First-principles data

Within PBE+D3(BJ), a sheet of HfTiS2Se2 [Cm] (2 layers) is found to have a work function of 5.5 eV.